bare Ru(0001) versus amorphous Al2O3 with 7.2 F per nm², initial uptake of tricarbonyl(trimethylenemethane)ruthenium with no inhibitor, precursor at 10 Pa / transition-state theory on r²SCAN+rVV10 (no better than guessing on published processes) (remark: this method missed its lab check on sticking probabilities; first steps on ideal surfaces, not a film's selectivity; one patch of a glass that a learned potential made; the slab has a lower form; this approach missed its lab check on selectivity; uptake on Ru(0001) may be too high) / log10 of the uptake rate on Ru(0001) over that on fluorinated Al2O3 (150 °C) 11.7 / log10 of the uptake rate on Ru(0001) over that on fluorinated Al2O3 (250 °C) 10.4 / log10 of the uptake rate on Ru(0001) over that on fluorinated Al2O3 (350 °C) 9.5